{"compound": "δ1-MoN", "system": "(11-20) surface plane, film 5.7 angstroms in thickness", "method": "DFT-PBE", "near-Fermi-level density of states (DOS, window half-width ≈ 0.2 eV) [states/eV per atom]": 0.477}